First-principles data

Compound & Symmetry & System & Functional & Theoretical gap between filled and empty levels [eV] \\
\hline
rhombohedral AlInPSb & R3m & neutral P vacancy (V_P) (next to 4 Al), 32-atom supercell & SOGGA & 0.000 \\